Hf₂MoAl₃ (R-3m) by phonons alone in r²SCAN, at 300 K → electron mean free path λ at 300 K (r2SCAN) 4.4 nm
MgTi₄C₃N₂ (R-3m) by phonons alone in r²SCAN, at 300 K → electron mean free path λ at 300 K (r2SCAN) 13.9 nm